Task: estimate the optPBE-vdW result for Ba3NBi (P63/mmc).
Answer: formation energy -0.96 eV/atom